DFT results

Formula  Space group  System  Theory  Result
O8PbRb2Se2  R-3m, no. 166  -  GW (G₀W₀@r²SCAN)  calculated Eg 6.54 eV
CoSc4Sn  C2/c, no. 15  -  r²SCAN  electronic density of states at the Fermi level N(EF) 0.62 per eV per atom
I6K2MnSn  R-3, no. 148  119Sn Mössbauer parameters  r²SCAN+rVV10  tin isomer shift referenced to SnO2 or CaSnO3 3.99 mm/s; electric quadrupole splitting at the tin nucleus -0.10 mm/s; zz component of the Sn electric-field-gradient tensor in its principal axis system 1.19 ×10²¹ V/m²; asymmetry parameter η of the Sn EFG tensor 0.17
LiN2NaO6  C2/c, no. 15  -  r²SCAN  modulus of the lithium nuclear quadrupole coupling e²Qq/h 0.024 MHz; highest Li NQR frequency 0.012 MHz; zz component of the N electric-field-gradient tensor in its principal axis system -0.30 ×10²¹ V/m²; asymmetry parameter η of the N EFG tensor 0.78; modulus of the nitrogen nuclear quadrupole coupling e²Qq/h 0.146 MHz; highest N NQR frequency 0.138 MHz
Na4ThNp3S8  R-3m  -  r²SCAN  S 3p electron count per atom (filled states) 4.7; S 3p-band center vs. EF (occupied states) -4.31 eV
EuPS3  P21/c, no. 14  -  r²SCAN  local magnetic moment on Eu 6.87 μ_B
BaCoO6Os  P312, no. 149  -  r²SCAN+U  Os–O nearest-neighbor distance 1.88 Å; Co–O nearest-neighbor distance 1.89 Å; Ba–O nearest-neighbor distance 2.68 Å
CeNpO6Rb2  Fm-3m, no. 225  -  HSE  calculated minimum direct energy gap 3.49 eV